Computed values

Compound	Symmetry	measured	Functional	Result
AlB2-type HfB2	P6/mmm	density = 11.2 g/cm³ (ceramic, bulk density), cohesive energy = 7.24 eV per atom (hexagonal, atomization energy from thermochemical data at 298 K)	r2SCAN meta-GGA	density 11.20 g/cm³; energy above competing phases -273 meV/atom; cohesive energy 7.34 eV/atom; states at Fermi level 0.09 per eV per atom
K8Tl3MgNbO3F12	I4mm	-	r2SCAN meta-GGA	density 4.36 g/cm³; energy above competing phases 36 meV/atom; cohesive energy 4.20 eV/atom
CsHf4Zr2N7	R-3m	-	r2SCAN meta-GGA	density 10.07 g/cm³; energy above competing phases 60 meV/atom; cohesive energy 6.79 eV/atom; states at Fermi level 0.21 per eV per atom
Ni8In4TaTe8	P63/mmc	-	r²SCAN+rVV10	density 8.29 g/cm³; energy above competing phases 63 meV/atom; cohesive energy 3.98 eV/atom; states at Fermi level 0.59 per eV per atom
Zr3B4Bi2	P-3m1	-	r²SCAN+rVV10	density 8.41 g/cm³; cohesive energy 6.14 eV/atom; states at Fermi level 0.237 per eV per atom
Sr5O4	I4/m	-	r2SCAN meta-GGA	density 4.60 g/cm³; energy above competing phases 94 meV/atom; cohesive energy 4.81 eV/atom
Sr7Cu24PtO32	Cmm2	-	r²SCAN+U	density 5.58 g/cm³; energy above competing phases 61 meV/atom
TiNbV2O9Cl	P4/n	-	r²SCAN+U+rVV10	density 3.58 g/cm³; energy above competing phases 6 meV/atom
KBaScWO6	P42/mmc	-	r2SCAN meta-GGA	density 6.26 g/cm³; energy above competing phases 6 meV/atom; cohesive energy 6.18 eV/atom
Ac3MgIr	Cmcm	-	DFT (PBEsol)	density 8.31 g/cm³; energy above competing phases 56 meV/atom; states at Fermi level 0.85 per eV per atom
KGaO2	Pbca	density = 3.78 g/cm³	r2SCAN meta-GGA	density 3.89 g/cm³; energy above competing phases -128 meV/atom; cohesive energy 4.39 eV/atom
Y23AgAl8O48	Pm	-	r2SCAN meta-GGA	density 4.97 g/cm³; energy above competing phases 35 meV/atom; cohesive energy 6.89 eV/atom
TiO2	C2/m	TiO2 (rutile, P42/mnm): density = 4.26 g/cm³ (specific gravity)	r²SCAN+U	density 3.76 g/cm³; energy above competing phases 21 meV/atom
LaV2CP2	P4/mmm	-	r2SCAN meta-GGA	density 5.90 g/cm³; energy above competing phases 226 meV/atom; cohesive energy 5.51 eV/atom; states at Fermi level 0.47 per eV per atom
Ag2PbMgS4	I-4	-	r²SCAN+rVV10	density 4.92 g/cm³; energy above competing phases 130 meV/atom; cohesive energy 3.46 eV/atom
Cu3PS4	I-42m	-	r2SCAN meta-GGA	density 4.23 g/cm³; energy above competing phases 6 meV/atom; cohesive energy 3.73 eV/atom
K2ZnZrSe4	Fddd	-	r²SCAN+rVV10	density 3.76 g/cm³; cohesive energy 3.86 eV/atom
KSc3S5	C2/m	-	r²SCAN+rVV10	density 2.74 g/cm³; energy above competing phases 9 meV/atom; cohesive energy 5.37 eV/atom
PtCd4	Im-3m	-	r2SCAN meta-GGA	density 8.87 g/cm³; energy above competing phases -12 meV/atom; cohesive energy 2.26 eV/atom; states at Fermi level 0.23 per eV per atom
V5Pd51In8	I4mm	-	r2SCAN meta-GGA	density 11.14 g/cm³; cohesive energy 4.25 eV/atom; states at Fermi level 0.698 per eV per atom
2H-LiNbSe2	-	-	r²SCAN+rVV10	density 5.96 g/cm³; energy above competing phases -33 meV/atom; cohesive energy 4.70 eV/atom
NiZn10Si9P20	I-4	-	r2SCAN meta-GGA	density 3.49 g/cm³; energy above competing phases 48 meV/atom; cohesive energy 3.58 eV/atom; states at Fermi level 0.13 per eV per atom
Rh5Cu3Be8	Pm-3m	-	r2SCAN meta-GGA	density 7.91 g/cm³; energy above competing phases 18 meV/atom; cohesive energy 4.86 eV/atom; states at Fermi level 0.20 per eV per atom
AcSBr	R-3m	-	r2SCAN meta-GGA	density 5.81 g/cm³; energy above competing phases 18 meV/atom; cohesive energy 5.08 eV/atom